Simulation summary

[r²SCAN+rVV10] α-quartz SiO2(0001) with a geminal silanol surface concentration of 9.7 × 10¹⁴ cm⁻², F atom (bonded to Ti; accepting an H bond from O; one of 4 alike) of intact adsorbed TiF4, surface coverage 0.70 nm⁻²: length of the F–Ti bond = 1.85 angstrom, d(H···A) of the H-bond accepted from O = 1.98 angstrom, height h above the top non-H atom of the adsorbate-free slab = 1.2 angstrom